First-principles data

rhombohedral MgMnTe2 (#160) by r2SCAN+rVV10 => ρ 4.31 g/cm^3, energy relative to the most stable decomposition products 23 meV atom⁻¹, cohesive energy of the solid 3.35 eV per atom
orthorhombic Hg(NO3)I (#62) by r2SCAN+D4 => ρ 5.27 g/cm^3, energy relative to the most stable decomposition products -16 meV atom⁻¹
monoclinic BiInS2 (#11) by DFT (r2SCAN) => ρ 5.97 g/cm^3, energy relative to the most stable decomposition products 19 meV atom⁻¹, cohesive energy of the solid 3.20 eV per atom, density of states at the Fermi level 0.01 per eV per atom
monoclinic Na3BiMg2O6 (#12) by DFT (r2SCAN) => ρ 5.09 g/cm^3, cohesive energy of the solid 4.19 eV per atom
B20 ReSi by DFT (PBEsol) => ρ 13.21 g/cm^3, energy relative to the most stable decomposition products 50 meV atom⁻¹, density of states at the Fermi level 0.65 per eV per atom; vs experiment: density 13.04 g/cm³ (X-ray)
RbGe26Te27 (Fm-3m), no spin by HSEsol => ρ 6.35 g/cm^3
triclinic Mg4Al3Ru(HPO4)4(PO4)4·8H2O (#1) by DFT (r2SCAN) => ρ 2.65 g/cm^3, energy relative to the most stable decomposition products 29 meV atom⁻¹, cohesive energy of the solid 4.80 eV per atom
zincblende HgSe (#216) by r2SCAN+rVV10 => ρ 8.00 g/cm^3, energy relative to the most stable decomposition products 24 meV atom⁻¹, cohesive energy of the solid 1.95 eV per atom, density of states at the Fermi level 0.01 per eV per atom; vs experiment: density 8.24 g/cm³ (zincblende), cohesive energy 344 kJ/mol (heats of formation)
tetragonal AgCuHgGeTe4 (#82) by r2SCAN+rVV10 => ρ 6.64 g/cm^3, energy relative to the most stable decomposition products 8 meV atom⁻¹, cohesive energy of the solid 2.87 eV per atom
orthorhombic Ca5In2As6 (#55) by DFT (r2SCAN) => ρ 4.43 g/cm^3, energy relative to the most stable decomposition products 0 meV atom⁻¹, cohesive energy of the solid 3.61 eV per atom
monoclinic Ca2TiRuO6 (#14) by DFT (r2SCAN) => ρ 4.80 g/cm^3, energy relative to the most stable decomposition products 5 meV atom⁻¹, cohesive energy of the solid 5.98 eV per atom, density of states at the Fermi level 0.26 per eV per atom
monoclinic Y5ThN6 (#12) by DFT (r2SCAN) => ρ 6.95 g/cm^3, energy relative to the most stable decomposition products 1 meV atom⁻¹, cohesive energy of the solid 6.53 eV per atom, density of states at the Fermi level 0.14 per eV per atom
tetragonal Mn31MoN32 (#139) by DFT (r2SCAN) => ρ 6.32 g/cm^3, energy relative to the most stable decomposition products 21 meV atom⁻¹, cohesive energy of the solid 4.62 eV per atom, density of states at the Fermi level 0.31 per eV per atom
orthorhombic Gd7Ni2Te2 (#44) by r2SCAN+rVV10 => ρ 8.26 g/cm^3, energy relative to the most stable decomposition products 11 meV atom⁻¹, cohesive energy of the solid 4.79 eV per atom, density of states at the Fermi level 0.77 per eV per atom
monoclinic V20RuSi4C7 (#8), no spin by DFT (r2SCAN) => ρ 6.18 g/cm^3, cohesive energy of the solid 5.86 eV per atom, density of states at the Fermi level 0.406 per eV per atom
ScTiGe4 (Amm2) by r2SCAN+rVV10 => ρ 6.24 g/cm^3, energy relative to the most stable decomposition products 16 meV atom⁻¹, cohesive energy of the solid 4.76 eV per atom, density of states at the Fermi level 0.30 per eV per atom